Calculated properties

compound & space group & system & method & remark & computed lowest direct band-gap energy E$_{dir}$ [eV] & observed \\
\hline
monoclinic BaZrHf$_{2}$O$_{7}$ & C2 & - & GGA-PBEsol & - & 3.610 & - \\
rhombohedral BaAl$_{2}$HfO$_{6}$ & R32 & - & B3PW91 & - & 5.048 & - \\
cubic krypton (Kr) & Fm$\bar{3}$m & - & r²SCAN & - & 8.055 & Kr (solid, Fm-3m): band gap = 11.7 eV (from Wannier series limit, n=2 and 3 lines, optical exciton series) \\
distorted-rutile niobium dioxide & I4$_{1}$/a & +1.2% shear deformation between [001] and [110] & r²SCAN & - & 0.795 & - \\
tetragonal Ba$_{2}$CdN$_{2}$ & I4/mmm & +0.5% [110] uniaxial strain & HSE06@PBE & - & 1.203 & - \\
triclinic C$_{8}$H$_{12}$O$_{4}$ & P$\bar{1}$ & - & PBEsol+D3(BJ) & - & 3.025 & - \\
orthorhombic ordered Cd$_{0.5}$Mg$_{0.5}$O & Cmc2$_{1}$ & - & WC & - & 0.630 & - \\
Sn3Ge2Si7 & P3m1 & - & GGA-PBEsol & doubtful: the gap is so narrow that the bands may be crossed or inverted & 0.060 & - \\